First-principles data

Y2O3(111) (bixbyite, hydroxylated, bridging OH: 3.1 nm⁻²), surface Y atom (bonded to 5 O; 1.6 Å below the adsorbate-free surface's top heavy atom; one of 2 alike) beside the adsorbed product of the step O-H* + AlMe3 → O-AlMe2* + CH4, at a coverage of 0.52/nm²
functional: HSE06 ΔSCF on r2SCAN+rVV10 geometries
remark: its lab check passed, but had no case like this; the product may have lower forms; less sure for a transition metal in a compound
Y 3d5/2 chemical shift referenced to the substrate's own Y 3d5/2 line: 0.25 eV